Simulation summary

r2SCAN + Boltzmann transport with a constant mean free path gives tetragonal HfH2 (after r2SCAN structural relaxation) (remark: not checked against measurements) a transverse orbital magnetoresistance Δρ/ρ (averaged over three axes, with field times mean free path at 100 T nm) of 1.5 %, a transverse orbital magnetoresistance Δρ/ρ (averaged over three axes, with field times mean free path at 1000 T nm) of 70 %, a longitudinal orbital magnetoresistance Δρ/ρ (averaged over three axes, with field times mean free path at 100 T nm) of 0.80 % and a longitudinal orbital magnetoresistance Δρ/ρ (averaged over three axes, with field times mean free path at 1000 T nm) of 23 %.
r2SCAN+SOC + Boltzmann transport with a constant mean free path gives platinum indium arsenide (Pt5InAs) (P4/mmm) (after r2SCAN structural relaxation) (remark: not checked against measurements) a transverse orbital magnetoresistance Δρ/ρ (averaged over three axes, with field times mean free path at 100 T nm) of 1.1 %, a transverse orbital magnetoresistance Δρ/ρ (averaged over three axes, with field times mean free path at 1000 T nm) of 44 %, a longitudinal orbital magnetoresistance Δρ/ρ (averaged over three axes, with field times mean free path at 100 T nm) of 0.32 % and a longitudinal orbital magnetoresistance Δρ/ρ (averaged over three axes, with field times mean free path at 1000 T nm) of 13 %.
LAK + Boltzmann transport with a constant mean free path gives Ni8Bi8SI (P4) (after r2SCAN structural relaxation) (remark: not checked against measurements) a transverse orbital magnetoresistance Δρ/ρ (averaged over three axes, with field times mean free path at 100 T nm) of 2.5 %, a transverse orbital magnetoresistance Δρ/ρ (averaged over three axes, with field times mean free path at 1000 T nm) of 71 %, a longitudinal orbital magnetoresistance Δρ/ρ (averaged over three axes, with field times mean free path at 100 T nm) of 0.92 % and a longitudinal orbital magnetoresistance Δρ/ρ (averaged over three axes, with field times mean free path at 1000 T nm) of 18 %.
PBEsol + Boltzmann transport with a constant mean free path gives lutetium nickel carbide (LuNiC2) (Amm2) (r2SCAN-relaxed structure, a < b < c) (remark: not checked against measurements; the lattice has imaginary phonons at 295 K in one or more functionals) a transverse orbital magnetoresistance Δρ/ρ (averaged over three axes, with field times mean free path at 100 T nm) of 0.47 %, a transverse orbital magnetoresistance Δρ/ρ (averaged over three axes, with field times mean free path at 1000 T nm) of 21 %, a longitudinal orbital magnetoresistance Δρ/ρ (averaged over three axes, with field times mean free path at 100 T nm) of 0.21 % and a longitudinal orbital magnetoresistance Δρ/ρ (averaged over three axes, with field times mean free path at 1000 T nm) of 12 %.
LAK + Boltzmann transport with a constant mean free path predicts that intermetallic YPd2Al (P63/mmc) (after r2SCAN structural relaxation) (remark: not checked against measurements) has a transverse orbital magnetoresistance Δρ/ρ (averaged over three axes, with field times mean free path at 100 T nm) of 2.4 %, a transverse orbital magnetoresistance Δρ/ρ (averaged over three axes, with field times mean free path at 1000 T nm) of 45 %, a longitudinal orbital magnetoresistance Δρ/ρ (averaged over three axes, with field times mean free path at 100 T nm) of 1.2 % and a longitudinal orbital magnetoresistance Δρ/ρ (averaged over three axes, with field times mean free path at 1000 T nm) of 18 %.
r2SCAN + Boltzmann transport with a constant mean free path gives yttrium nickel silicide (Y2Ni3Si5) (Ibam) (r2SCAN-relaxed structure, c < a < b) (remark: not checked against measurements) a transverse orbital magnetoresistance Δρ/ρ (averaged over three axes, with field times mean free path at 100 T nm) of 4.4 %, a transverse orbital magnetoresistance Δρ/ρ (averaged over three axes, with field times mean free path at 1000 T nm) of 95 %, a longitudinal orbital magnetoresistance Δρ/ρ (averaged over three axes, with field times mean free path at 100 T nm) of 2.0 % and a longitudinal orbital magnetoresistance Δρ/ρ (averaged over three axes, with field times mean free path at 1000 T nm) of 33 %.
r2SCAN+SOC + Boltzmann transport with a constant mean free path gives magnesium titanium iridium boride (Mg2TiIr5B2) (P4/mbm) (after r2SCAN structural relaxation) (remark: not checked against measurements) a transverse orbital magnetoresistance Δρ/ρ (averaged over three axes, with field times mean free path at 100 T nm) of 3.7 %, a transverse orbital magnetoresistance Δρ/ρ (averaged over three axes, with field times mean free path at 1000 T nm) of 110 %, a longitudinal orbital magnetoresistance Δρ/ρ (averaged over three axes, with field times mean free path at 100 T nm) of 0.88 % and a longitudinal orbital magnetoresistance Δρ/ρ (averaged over three axes, with field times mean free path at 1000 T nm) of 18 %.
r2SCAN + Boltzmann transport with a constant mean free path gives Zr5CuSb3 (P63/mcm) (r2SCAN structure) (remark: not checked against measurements) a transverse orbital magnetoresistance Δρ/ρ (averaged over three axes, with field times mean free path at 100 T nm) of 3.1 %, a transverse orbital magnetoresistance Δρ/ρ (averaged over three axes, with field times mean free path at 1000 T nm) of 61 %, a longitudinal orbital magnetoresistance Δρ/ρ (averaged over three axes, with field times mean free path at 100 T nm) of 1.6 % and a longitudinal orbital magnetoresistance Δρ/ρ (averaged over three axes, with field times mean free path at 1000 T nm) of 24 %.